* diamond cubic Si in Fd-3m, Cd on Si's site, net spin 3 μB at charge +1 and 2 μB at charge 0: DD-r²SCAN (remark: the spin is unsure) ε(+/0) − E_v 0.18 eV, donor ionization energy (+/0) 0.97 eV
* third transition state in the aqueous cleavage of the Si-O bond of Si(OH)F₂-OSiH₃ (a cluster model of SiO₂) by acid hydrolysis with H₃O⁺, 6 further explicit waters, etchant at 1 mol/L, associative path; at this point: H transfer: B3LYP-D4/C-PCM d(Si–O) for the bond to the leaving group 1.852 Å, imaginary frequency (absolute value) 517 cm-1
* MgO, copper-for-magnesium substitution, charge 0, spin 1/2, about D4h symmetry, nucleus: Cu with 6 O at 2.03 to 2.16 Å, part of the defect and with the most spin: HSE06 (remark: transition-metal guests' couplings missed their lab check; the orbital term is left out, and may be large) dipolar ⁶³Cu hyperfine coupling A_dip (A∥ = A_iso + 2A_dip) 300 MHz
* amorphous Al2SiO5, one Kr atom: rev-vdW-DF2 on r²SCAN+rVV10 geometries (remark: not checked against measurements; a learned potential made the glass; in some cells counted from a lower form of the glass) median over 5 cells of the minimum solution energy (relative to the free gas, negative if bound) 0.66 eV